r2SCAN run on Li2YScC2 (space group R3m, rhombohedral) finished: V/N = 13.9 Å3/atom
r²SCAN+rVV10 run on YAg3Te3 (space group P-31m, trigonal) finished: V/N = 27.3 Å3/atom
r²SCAN+D4 run on W6Mo (space group R-3m, rhombohedral) finished: V/N = 15.8 Å3/atom
r²SCAN+rVV10 run on In2TiS5 (space group C2/m) finished: V/N = 22.0 Å3/atom